Calculated properties

[PBE] Sc4AlInN6 (Cmmm): crystallographic density Dx = 4.956 g/cm^3, nearest-neighbor distance averaged over all atoms = 2.178 Å, cell length a = 4.497 Å, lattice parameter b = 13.46 Å, unit-cell parameter c = 4.491 Å, average distance between In and its 6 nearest neighbours = 2.274 Å